{"compound": "Sr2Rh3Sn5", "space_group": "Ibam", "method": "r2SCAN meta-GGA", "energy of formation [eV per atom]": -0.6}
{"compound": "Au2 In2 Sr1", "space_group": "Pnma", "method": "r2SCAN meta-GGA", "shear modulus [GPa]": 20.5, "Young's modulus [GPa]": 55.6, "Poisson ratio": 0.36, "density [g/cm³]": 9.52, "hydrostatic bulk modulus [GPa]": 64.4, "universal anisotropy index": 0.29}
{"compound": "ScZr2B6", "space_group": "P6/mmm", "method": "r2SCAN meta-GGA", "bulk modulus [GPa]": 228}
{"compound": "B2 H2 In2 Na2 O18 P4", "space_group": "P21/c", "method": "r2SCAN meta-GGA", "calculated least direct gap [eV]": 5.18}
{"compound": "Ag1 Au1 In4", "space_group": "P4/mmm", "method": "r2SCAN meta-GGA", "width of hyperbolic range [eV]": 0.00, "mean interband ε2 from 800 to 2500 nm": 30}
{"compound": "ZrSnF6", "space_group": "Cmme", "method": "r2SCAN+rVV10", "mean Bader basin volume (Zr) [Å³]": 9.3, "mean Bader basin volume (Sn) [Å³]": 19.4, "mean Bader basin volume (F) [Å³]": 13.5}
{"compound": "Hf6ON2", "space_group": "P-31m", "method": "r2SCAN meta-GGA", "permittivity at 633 nm (ε1)": 7.9, "permittivity at 633 nm (ε2)": 13}
{"compound": "Cs3Ge2Br4Cl3", "space_group": "Imm2", "method": "r2SCAN+rVV10", "energy of formation [eV per atom]": -1.5}
{"compound": "Cl6 K1 Li1 Sn2", "space_group": "P1", "method": "r2SCAN+rVV10", "hole mass (at 17° from [101]) [m_e]": 1.4, "hole mass (at 18° from [1−10]) [m_e]": 1.6, "hole mass (at 7° from [11−1]) [m_e]": 2.4}
{"compound": "Ca2 Ga1 N1", "space_group": "Cmcm", "method": "r2SCAN meta-GGA", "shear modulus [GPa]": 34.3, "Young's modulus [GPa]": 84.2, "Poisson ratio": 0.23, "density [g/cm³]": 3.35, "hydrostatic bulk modulus [GPa]": 49.6, "universal anisotropy index": 0.31}
{"compound": "Y3Ni8Ga", "space_group": "R3m", "method": "r2SCAN meta-GGA", "energy of formation [eV per atom]": -0.4}
{"compound": "Ga11 Hf3 Zn1 Zr1", "space_group": "P4mm", "method": "r2SCAN meta-GGA", "electrons per atom (filled shells, Ga 4s)": 1.0, "band centre from the Fermi level (filled shells, Ga 4s) [eV]": -6.70, "electrons per atom (filled shells, Ga 4p)": 2.1, "band centre from the Fermi level (filled shells, Ga 4p) [eV]": -4.00}
{"compound": "Sb2 Y1", "space_group": "Cmce", "method": "r2SCAN+rVV10", "interband ε2 (3 eV)": 15, "interband ε2 (5 eV)": 9.4}
{"compound": "Ag1 Au5 Sc4", "space_group": "P4/mmm", "method": "r2SCAN meta-GGA", "colour CIELAB (L*)": 72, "colour CIELAB (a*)": 2, "colour CIELAB (b*)": 12, "colour CIELAB (C*)": 12}
{"compound": "In1 Sn3 Y2", "space_group": "Cmmm", "method": "r2SCAN meta-GGA", "permittivity at 633 nm (ε1)": -5.0, "permittivity at 633 nm (ε2)": 18}
{"compound": "Ac1 La1 Na2 S4", "space_group": "P2/m", "method": "r2SCAN+rVV10", "field gradient Vzz (La) [×10²¹ V/m²]": 4.52, "field gradient's asymmetry (La)": 0.15, "quadrupole coupling size (La) [MHz]": 22.5, "highest NQR line (La) [MHz]": 4.81, "field gradient Vzz (Ac) [×10²¹ V/m²]": 12.5, "field gradient's asymmetry (Ac)": 0.29}
{"compound": "Y3Ni2Ge7", "space_group": "Cmmm", "method": "r2SCAN meta-GGA", "resistivity times mean free path along worst axis [×10⁻¹⁶ Ω m²]": 36.5}
{"compound": "TbAlTeO6", "space_group": "P312", "method": "r2SCAN meta-GGA", "field gradient Vzz (Al) [×10²¹ V/m²]": 0.42, "field gradient's asymmetry (Al)": 0.00, "quadrupole coupling size (Al) [MHz]": 1.50, "highest NQR line (Al) [MHz]": 0.449, "field gradient Vzz (Te) [×10²¹ V/m²]": 2.36, "field gradient's asymmetry (Te)": 0.00}
{"compound": "Ag6 Cl1 F5", "space_group": "C2/m", "method": "r2SCAN meta-GGA", "hole mass (at 5° from [10−1]) [m_e]": 0.77, "hole mass (along b) [m_e]": 2.9, "hole mass (at 14° from [101]) [m_e]": 3.3}
{"compound": "Cu2 Mg2 P4 Sr3", "space_group": "P-3m1", "method": "r2SCAN meta-GGA", "hole mass (in the ab plane) [m_e]": 0.23, "hole mass (along c) [m_e]": 38}
{"compound": "Sr3CaV4O12", "space_group": "P2/m", "method": "r2SCAN+U", "energy above hull [meV/atom]": 32, "density [g/cm³]": 5.11}
{"compound": "Ba2CuTi2F14", "space_group": "C2/c", "method": "r2SCAN+U", "field gradient Vzz (Ba) [×10²¹ V/m²]": -6.35, "field gradient's asymmetry (Ba)": 0.60, "quadrupole coupling size (Ba) [MHz]": 36.2, "highest NQR line (Ba) [MHz]": 19.2, "field gradient Vzz (Cu) [×10²¹ V/m²]": 16.7, "field gradient's asymmetry (Cu)": 0.79}
{"compound": "Ag2 Au3 Zn2", "space_group": "Immm", "method": "r2SCAN meta-GGA", "colour CIELAB (L*)": 86, "colour CIELAB (a*)": 3, "colour CIELAB (b*)": 5, "colour CIELAB (C*)": 6}
{"compound": "Ho3 K3 Pa1 S8", "space_group": "R-3m", "method": "r2SCAN+rVV10", "nearest neighbours (Ho–S) [Å]": 2.73, "nearest neighbours (Pa–S) [Å]": 2.74, "nearest neighbours (K–S) [Å]": 3.18}